DFT results

## In<sub>3</sub>Ga<sub>2</sub>AlSb<sub>6</sub> [Cm], under biaxial strain of -0.75% in the (001) plane
PBEsol results
cell volume per atom: 31.4 Å3/atom

## ordered Ga<sub>1.5</sub>Al<sub>0.5</sub>O<sub>3</sub> [Cm]
PBE results
shortest O–neighbor distance in the first coordination shell: 1.855 angstrom
longest O bond length in the first coordination shell: 2.098 angstrom

## Mo<sub>3</sub>Al [Pm-3n], with the lattice vectors of V<sub>3</sub>Al
PBEsol results
N(E) within ~0.2 eV of E<sub>F</sub>: 0.325 states/eV per atom

## RuNbO4 [Cmmm], +0.8% biaxial strain in the (100) plane
PBE results
total magnetic moment per atom: 0.18 μB/atom